First-principles data

formula; system; theory; remark; net Bader charge per area of the Cl [e/nm²]
CsCl-type NiAl(110)/12.1 Cl atoms per nm²/CsCl-type NiAl(110) junction; stack given from the bottom upwards, close-packed rows aligned; r2SCAN; "an idealized interface; a lower structure may exist"; -9.7